Computed values

Q: What does HSE06 ΔSCF on r2SCAN+rVV10 geometries give for an N atom (in C6H18N3Zr; bonded to 2 C and Zr; one of 2 alike) of the adsorbed product of the step O-H* + Zr(NMe2)4 → O-Zr(NMe2)3* + HNMe2 on chlorinated α-Al2O3(0001) slab with a terminal Cl density of 5.1 nm⁻² and a bridging OH density of 5.1 nm⁻² (surface coverage 0.73 nm⁻²) (remark: its lab check passed, but had no case like this; the product may have lower forms)?
A: The E_B(N 1s) (adsorbate-free surface E_vac = 0, calibrated to one experimental line) is 404.94 eV.

Task: estimate the HSE06 ΔSCF on r2SCAN+rVV10 geometries result for a surface N atom (bonded to 2 Si, and to As of the adsorbate; 0.3 Å below the adsorbate-free surface's top heavy atom) beside reacted AsH3 (split into AsH (on N and Si), H (on Si) and H (on N)) on clean (0001) surface of β-Si3N4 (surface coverage 0.67 nm⁻²) (remark: its lab check passed, but had no case like this; the surface is metastable, as it has a lower form; other products may be lower).
Answer: E_B(N 1s) (adsorbate-free surface E_vac = 0, calibrated to one experimental line) 402.34 eV and N 1s CLS relative to the substrate component -0.32 eV